Computed values

Pb in I4/mmm
functional: PBEsol
C44: 15.94 GPa

BaSrPBr in R3m
functional: PET-OMat-S (machine-learned potential)
C44: 13.88 GPa
Poisson's ratio (Voigt–Reuss–Hill average): 0.255
speed of sound (longitudinal, polycrystalline): 3.465 km s⁻¹
S-wave velocity of the polycrystalline material: 1.987 km s⁻¹
Debye characteristic temperature from elastic data: 200.2 K

Zr2AuIn3 in R-3m
functional: PET-OMat-S (machine-learned potential)
C44: 50.97 GPa
Poisson's ratio (Voigt–Reuss–Hill average): 0.286
speed of sound (longitudinal, polycrystalline): 4.233 km s⁻¹
S-wave velocity of the polycrystalline material: 2.317 km s⁻¹
Debye characteristic temperature from elastic data: 276.5 K

Y2Ru3Au in R-3m
functional: PET-OMat-S (machine-learned potential)
C44: 61.23 GPa
Poisson's ratio (Voigt–Reuss–Hill average): 0.361
speed of sound (longitudinal, polycrystalline): 4.587 km s⁻¹
S-wave velocity of the polycrystalline material: 2.136 km s⁻¹
Debye characteristic temperature from elastic data: 270.9 K

Mn6CoNi3 in P4mm
functional: SevenNet-l3i5 (machine-learned potential)
C44: 141.6 GPa
Poisson's ratio (Voigt–Reuss–Hill average): 0.266
speed of sound (longitudinal, polycrystalline): 5.801 km s⁻¹
S-wave velocity of the polycrystalline material: 3.275 km s⁻¹
Debye characteristic temperature from elastic data: 487.7 K

Ni7Au2 in P-62m
functional: EAM (force field)
C44: 6.87 GPa
Poisson's ratio (Voigt–Reuss–Hill average): 0.421
speed of sound (longitudinal, polycrystalline): 3.732 km s⁻¹
S-wave velocity of the polycrystalline material: 1.378 km s⁻¹
Debye characteristic temperature from elastic data: 200.3 K

CsNa2AsSe4 in I-42m
functional: PET-OMat-S (machine-learned potential)
C44: 6.51 GPa
Poisson's ratio (Voigt–Reuss–Hill average): 0.309
speed of sound (longitudinal, polycrystalline): 2.748 km s⁻¹
S-wave velocity of the polycrystalline material: 1.444 km s⁻¹
Debye characteristic temperature from elastic data: 149.1 K

Ni2CuAl in P4/mmm
functional: PET-OMat-S (machine-learned potential)
C44: 121.3 GPa
Poisson's ratio (Voigt–Reuss–Hill average): 0.296
speed of sound (longitudinal, polycrystalline): 6.067 km s⁻¹
S-wave velocity of the polycrystalline material: 3.267 km s⁻¹
Debye characteristic temperature from elastic data: 480.9 K

Hf5Al4 in P6_3/mcm
functional: PET-OMat-S (machine-learned potential)
C44: 50.17 GPa
Poisson's ratio (Voigt–Reuss–Hill average): 0.268
speed of sound (longitudinal, polycrystalline): 4.438 km s⁻¹
S-wave velocity of the polycrystalline material: 2.497 km s⁻¹
Debye characteristic temperature from elastic data: 308.0 K

InYAl2N4 in P3m1
functional: PBEsol
C44: -1.75 GPa

BaZn2Si in R3m
functional: PET-OMat-S (machine-learned potential)
C44: 28.33 GPa
Poisson's ratio (Voigt–Reuss–Hill average): 0.268
speed of sound (longitudinal, polycrystalline): 3.754 km s⁻¹
S-wave velocity of the polycrystalline material: 2.113 km s⁻¹
Debye characteristic temperature from elastic data: 240.4 K

Fe2PtAl3 in P4/mmm
functional: PET-OMat-S (machine-learned potential)
C44: 113.1 GPa
Poisson's ratio (Voigt–Reuss–Hill average): 0.283
speed of sound (longitudinal, polycrystalline): 5.888 km s⁻¹
S-wave velocity of the polycrystalline material: 3.240 km s⁻¹
Debye characteristic temperature from elastic data: 461.4 K

RbKZnTe in F-43m
functional: HSE06
C44: 10.41 GPa
Poisson's ratio (Voigt–Reuss–Hill average): 0.249
speed of sound (longitudinal, polycrystalline): 2.690 km s⁻¹
S-wave velocity of the polycrystalline material: 1.556 km s⁻¹
Debye characteristic temperature from elastic data: 152.6 K

BiSF in P4/nmm, on the lattice of YSF
functional: PET-OMAD-S+D3(BJ) (machine-learned potential)
C44: 51.13 GPa
Poisson's ratio (Voigt–Reuss–Hill average): 0.342
speed of sound (longitudinal, polycrystalline): 5.229 km s⁻¹
S-wave velocity of the polycrystalline material: 2.565 km s⁻¹
Debye characteristic temperature from elastic data: 345.2 K

Mn2Co3Ni5 in P4/mmm
functional: MACE-MPA-0 (machine-learned potential)
C44: 135.3 GPa
Poisson's ratio (Voigt–Reuss–Hill average): 0.241
speed of sound (longitudinal, polycrystalline): 5.803 km s⁻¹
S-wave velocity of the polycrystalline material: 3.391 km s⁻¹
Debye characteristic temperature from elastic data: 499.7 K

W5Mo4Fe in P4/mmm
functional: SevenNet-l3i5 (machine-learned potential)
C44: 59.67 GPa
Poisson's ratio (Voigt–Reuss–Hill average): 0.390
speed of sound (longitudinal, polycrystalline): 4.879 km s⁻¹
S-wave velocity of the polycrystalline material: 2.074 km s⁻¹
Debye characteristic temperature from elastic data: 280.0 K